DFT results

According to revTPSS, claudetite (arsenic trioxide) has a theoretical E_g^dir of 4.22 eV. Experimentally, it has a band gap of 4.0 eV (monoclinic).
At the G0W0@HSE06 level, Rb4Ge(P2Se6)2 (space group Pca21) (on the r2SCAN+rVV10 structure) shows a theoretical E_g^dir of 3.00 eV.